Computed values

CdZnSb3As (P41, tetragonal), temperature: 600, bands: hse06, carriers: electrons, doping: 19 by phonons at Γ and the response to a field (r2SCAN) -> static permittivity, as AMSET was given it 14.3
HfSiSe (P4/nmm, tetragonal), spin-orbit: if heavy by the bands' velocities (r2SCAN, with PBEsol's spin-orbit correction) -> plasma energy in r2SCAN, with any correction for spin-orbit coupling 3.00 eV